Task: estimate the r2SCAN result for the (113) surface of terbium palladium germanide (Tb2Pd5Ge2) [P4/mmm, tetragonal].
Answer: surface energy per unit area 1.35 J m⁻²

Q: What does r2SCAN+rVV10 give for Ge1 In2 Se1 (001) [P21/m, monoclinic]?
A: The surface energy per unit area is 0.27 J m⁻².

Q: What does r2SCAN+rVV10 give for the (10-11) surface of rubidium lithium tantalum oxide (RbLi6TaO6) [R-3m, rhombohedral] (remark: may be polar)?
A: The surface energy per unit area is 1.12 J m⁻².

Q: What does r2SCAN give for the (114) surface of Er4Cu5P7 [I-42m]?
A: The surface energy per unit area is 1.05 J m⁻².

Q: What does r2SCAN give for α-thorium disilicide (105)?
A: The surface energy per unit area is 0.94 J m⁻².

Task: estimate the r2SCAN+rVV10 result for the (113) surface of Cu16Cd7FeSn8Te16S16 [Fmm2] (remark: may be polar).
Answer: surface energy per unit area 0.49 J m⁻²

Q: What does r2SCAN give for the (100) surface of barium silver mercury oxide (BaAg2Hg2O4) [P4/nbm, tetragonal] (remark: may be polar)?
A: The surface energy per unit area is 1.05 J m⁻².

Q: What does r2SCAN give for the (20-21) surface of platinum silicide (Pt2Si3) [P63/mmc, hexagonal]?
A: The surface energy per unit area is 1.22 J m⁻².

Task: estimate the r2SCAN+rVV10 result for Cd4 Cl6 O13 Te6 (011) [P-1, triclinic].
Answer: surface energy per unit area 0.53 J m⁻²

Q: What does r2SCAN give for B4 S7 Sr1 (101) [Pmn21, orthorhombic] (remark: may be polar)?
A: The surface energy per unit area is 0.53 J m⁻².

Task: estimate the r2SCAN result for the (130) surface of CaPtCd2 [Cmcm].
Answer: surface energy per unit area 0.82 J m⁻²

Q: What does r2SCAN give for the (10-10) surface of copper silicide (Cu2Si) [P-62m, hexagonal]?
A: The surface energy per unit area is 1.16 J m⁻².

Q: What does r2SCAN+rVV10 give for the (001) surface of Ba2SrTi2O7 [I4/mmm]?
A: The surface energy per unit area is 0.56 J m⁻².

Task: estimate the r2SCAN result for the (10-14) surface of calcium hafnium antimonide (CaHfSb2) [R-3m, rhombohedral].
Answer: surface energy per unit area 0.53 J m⁻²

Task: estimate the r2SCAN+rVV10 result for Ag1 As1 In2 S2 (11-1) [Cc, monoclinic].
Answer: surface energy per unit area 0.64 J m⁻²

Task: estimate the r2SCAN result for the (103) surface of magnesium tin oxide (MgSn2O3) [Pnma, orthorhombic].
Answer: surface energy per unit area 0.53 J m⁻²

Q: What does r2SCAN+rVV10 give for Cd2 P4 Si1 Sn1 (102) [I-4, tetragonal]?
A: The surface energy per unit area is 0.91 J m⁻².

Q: What does r2SCAN give for D022-TiGa3 (101) [I4/mmm, tetragonal]?
A: The surface energy per unit area is 1.39 J m⁻².

Q: What does r2SCAN+rVV10 give for the (101) surface of Y4As2O [I4/mmm]?
A: The surface energy per unit area is 0.84 J m⁻².

Task: estimate the r2SCAN result for palladium monotelluride (110) [P42/m, tetragonal].
Answer: surface energy per unit area 0.51 J m⁻²

Task: estimate the r2SCAN result for the (122) surface of Ti3Nb13 [Amm2].
Answer: surface energy per unit area 2.27 J m⁻²

Task: estimate the r2SCAN+rVV10 result for the (331) surface of gallium bismuth antimonide (Ga8BiSb7) [F-43m, cubic] (remark: may be polar).
Answer: surface energy per unit area 0.79 J m⁻²

Q: What does r2SCAN give for the (11-20) surface of neodymium titanium tin oxide (Nd4TiSn3O14) [R-3m, rhombohedral]?
A: The surface energy per unit area is 1.90 J m⁻².

Task: estimate the r2SCAN result for bismuth oxysulfide (031) [Pnnm, orthorhombic].
Answer: surface energy per unit area 0.51 J m⁻²

Q: What does r2SCAN+rVV10 give for the (110) surface of cadmium beryllium telluride (Cd3BeTe4) [I-42m, tetragonal]?
A: The surface energy per unit area is 0.41 J m⁻².

Q: What does r2SCAN+rVV10 give for the (11-1) surface of Nb3Mo7 [C2/m]?
A: The surface energy per unit area is 3.55 J m⁻².

Task: estimate the r2SCAN+rVV10 result for the (110) surface of lanthanum gallium germanide (La3Ga4Ge4) [P2/m, monoclinic].
Answer: surface energy per unit area 1.03 J m⁻²

Task: estimate the r2SCAN result for the (10-11) surface of TiV3C2As2 [P3m1].
Answer: surface energy per unit area 1.88 J m⁻²

Task: estimate the r2SCAN result for yttrium molybdate (111) [Pba2, orthorhombic].
Answer: surface energy per unit area 0.55 J m⁻²

Q: What does r2SCAN+rVV10 give for the (041) surface of YIn15Sb16 [Cm]?
A: The surface energy per unit area is 0.49 J m⁻².

Q: What does r2SCAN give for the (11-20) surface of yttrium nickel antimonide (Y2Ni12Sb7) [P-6, hexagonal] (spin polarisation off)?
A: The surface energy per unit area is 0.93 J m⁻².

Task: estimate the RPBE result for delta-AuSn (10-12).
Answer: surface energy per unit area 0.41 J m⁻²